Calculated properties

a pair of neutral B and Ca atoms in vacuum (lowest potential curve found, separated-atom asymptote set to zero) was studied in scalar-relativistic MP2 (remark: not checked against measurements), where its interaction energy (0.1 Å apart) equals 7534.5 eV, its interaction energy (0.125 Å apart) equals 5308.2 eV, its interaction energy (0.15 Å apart) equals 3938.5 eV, its interaction energy (0.2 Å apart) equals 2375.7 eV, its interaction energy (0.25 Å apart) equals 1524.0 eV and its interaction energy (0.3 Å apart) equals 1016.9 eV.

Within r2SCAN+rVV10, (0001)-oriented wurtzite Al0.67Sc0.33N between short-circuited titanium-terminated TiN(111) electrodes (8 cation planes thick, ordered alloy with zigzag chains of the rarer cation, at +1% biaxial strain, rock-salt TiN strained to fit the film, abrupt single-domain model, planes counted from the interface that the polarization points away from) (remark: not checked against measurements) is found to have a density of states at the Fermi level in cation plane 1 of 0.056 per eV per cation, a density of states at the Fermi level in cation plane 2 of 0.0077 per eV per cation, a density of states at the Fermi level in cation plane 3 of 0.00075 per eV per cation, a density of states at the Fermi level in cation plane 4 of 0.00010 per eV per cation, a density of states at the Fermi level in cation plane 5 of 0.00024 per eV per cation and a density of states at the Fermi level in cation plane 6 of 0.00097 per eV per cation.

Within HISS, the hydrogen–boron complex (H_i–B_Si) in β-N4Si3 [P63/m, hexagonal] (M_tot = 1 μ_B at q = -1, M_tot = 0 μ_B at q = -2, metastable state at q = -2) (remark: one charge is never the lowest (negative U); it has rearranged away from the named sites; the pair isn't bound at some charges; one vibration describes it poorly; such values missed their lab check) is found to have a Huang Rhys factor (charge -1, from the geometry of charge -2) of 41, an effective phonon energy (charge -1, along the -1/-2 configuration coordinate) of 56 meV, a Huang Rhys factor (charge -2, from the geometry of charge -1) of 16, an effective phonon energy (charge -2, along the -1/-2 configuration coordinate) of 107 meV, an emission width at 0 K (electron capture at charge -1) of 0.47 eV and an emission width at 0 K (hole capture at charge -2) of 0.68 eV.

Ca-substituted polar orthorhombic HfO2 with Ca on 3.12% of cation sites and 1.56% of the O sites vacant to compensate it ((111) film, 0% biaxial strain, Hf31CaO63 SQS cell, single domain, axis 1 = long axis, axis 3 ∥ P (fluorite reference)) was studied in r²SCAN (remark: not checked against measurements), where its piezoelectric constant e33 equals -1.17 C/m², its piezoelectric constant e31 equals -1.62 C/m², its piezoelectric constant e32 equals -1.43 C/m², its piezoelectric constant e15 equals -0.26 C/m² and its piezoelectric constant e24 equals 0.57 C/m².